DFT results

methyl-functionalized amorphous SiO2 (model of SiOCH) with 2.8 Si-CH3/nm² and 1.4 OH/nm², triisobutylaluminium adsorbed, in-plane cell area 1.45 nm² by ωB97M-V//r2SCAN+rVV10 (remark: not checked against measurements; crowded by its periodic images; one patch of a glass that a learned potential made; the slab may have a lower form) => adsorption energy for molecular (undissociated) adsorption, negative if favorable -1.39 eV
bare W(110), MoCl5 adsorbed on a full inhibitor layer of butanethiol (bound by BuSH → C4H9* + S* + ½ H2; 2.7 per nm²), less one molecule per cell,, 1.48 nm² cell by r2SCAN+rVV10 (remark: not checked against measurements) => adsorption energy for molecular (undissociated) adsorption, negative if favorable -5.66 eV